Computed values

Q: What does r2SCAN+rVV10 give for CuNiVO4 (space group #63)?
A: The net magnetization is 0.00 μ_B/atom.

Q: What does DFT (r2SCAN) give for In2Ge2S5 (space group #33)?
A: The net magnetization is 0.00 μ_B/atom.

Task: estimate the DFT (r2SCAN) result for FeIr4B2 (space group P-3m1).
Answer: net magnetization 0.00 μ_B/atom

Task: estimate the HSE06+D3 result for W2O5(SO4) (space group P21/c).
Answer: net magnetization 0.00 μ_B/atom

Q: What does DFT (PBEsol) give for Th3UC4 (space group #65)?
A: The net magnetization is 0.00 μ_B/atom.

Q: What does DFT (r2SCAN) give for LaMg2Zn4 (space group #139)?
A: The net magnetization is 0.00 μ_B/atom.

Q: What does DFT (r2SCAN) give for RhIr6 (space group #148)?
A: The net magnetization is 0.00 μ_B/atom.

Q: What does DFT (r2SCAN) give for Li3CoSn2O8 (space group #2)?
A: The net magnetization is 0.00 μ_B/atom.

Q: What does r2SCAN+rVV10 give for Ba3LaSb2 (space group #71)?
A: The net magnetization is 0.00 μ_B/atom.

Q: What does r2SCAN+rVV10 give for TlLuO2 (space group #166)?
A: The net magnetization is 0.00 μ_B/atom.

Q: What does DFT (r2SCAN) give for KCaLaF6 (space group #63)?
A: The net magnetization is 0.00 μ_B/atom.

Q: What does r2SCAN+rVV10 give for InNbO2 (space group #187)?
A: The net magnetization is 0.00 μ_B/atom.

Q: What does r2SCANh give for Rb4La4Ta6ReSbO28 (space group #1)?
A: The net magnetization is 0.00 μ_B/atom.

Q: What does DFT (r2SCAN) give for KTaO2 (space group P63/mmc)?
A: The net magnetization is 0.00 μ_B/atom.

Task: estimate the r2SCAN+rVV10 result for Cs2CaH4 (space group #139).
Answer: net magnetization 0.00 μ_B/atom

Task: estimate the DFT (r2SCAN) result for Ti5AlBi (space group #139).
Answer: net magnetization 0.00 μ_B/atom

Task: estimate the r2SCAN+rVV10 result for Ca5As3 (space group P63/mcm) (remark: the magnetic order is undecided).
Answer: net magnetization 0.12 μ_B/atom

Q: What does DFT (r2SCAN) give for NaHf3N4 (space group #194)?
A: The net magnetization is 0.00 μ_B/atom.

Task: estimate the r2SCAN+rVV10 result for AgAlGe2Se4 (space group #14).
Answer: net magnetization 0.00 μ_B/atom

Q: What does DFT (r2SCAN) give for ordered Pb13Te0.5Se13.5 (space group #139)?
A: The net magnetization is 0.00 μ_B/atom.

Task: estimate the r2SCAN+rVV10 result for Ca3Te2Se (space group P63/mmc).
Answer: net magnetization 0.00 μ_B/atom

Q: What does DFT (r2SCAN) give for Na2CaCl4 (space group #55)?
A: The net magnetization is 0.00 μ_B/atom.

Task: estimate the DFT (r2SCAN) result for YIrS3 (space group #63).
Answer: net magnetization 0.00 μ_B/atom

Q: What does hybrid DFT (HSE06) give for Ca6TiO8 (space group #225)?
A: The net magnetization is 0.00 μ_B/atom.

Task: estimate the r2SCAN+rVV10 result for MgAl2Ge4As2Te2 (space group P-3m1).
Answer: net magnetization 0.00 μ_B/atom

Q: What does DFT (r2SCAN) give for CsBa2ReO6 (space group #14)?
A: The net magnetization is 0.00 μ_B/atom.

Task: estimate the r2SCAN+rVV10 result for HfSb2 (space group Cmcm).
Answer: net magnetization 0.00 μ_B/atom

Task: estimate the DFT (r2SCAN) result for Ag3Po2 (space group P21/m).
Answer: net magnetization 0.00 μ_B/atom

Task: estimate the DFT (r2SCAN) result for Ba4Bi2Se (space group #122).
Answer: net magnetization 0.00 μ_B/atom

Q: What does r2SCANh give for NaBa23W7TcO48 (space group F-43m)?
A: The net magnetization is 0.00 μ_B/atom.

Q: What does hybrid DFT (HSE06) give for Ca7La16Sn8GeO48 (space group R3)?
A: The net magnetization is 0.00 μ_B/atom.

Q: What does DFT (r2SCAN) give for CaTi4Sn3O12 (space group #99)?
A: The net magnetization is 0.00 μ_B/atom.